{"compound": "Ge", "system": "sulfur-vacancy pair (S_Ge–V_Ge), at the measured lattice, charge +1, spin 1/2, about Cs symmetry, nucleus: Ge with 4 Ge at 2.44 to 2.48 Å, 5.85 Å from the atom with the most spin, mean of 2 alike", "method": "HSE06", "remark": "probably depends on the cell's size; sensitive to the k-mesh; rough, as it's sensitive to the k-mesh; the isotropic part lacks core polarization", "germanium-73 hyperfine tensor eigenvalue closest to zero [MHz]": -8.19, "⁷³Ge A-tensor principal component (second largest in magnitude) [MHz]": -8.47, "principal ⁷³Ge HFCC of greatest magnitude [MHz]": -15.1}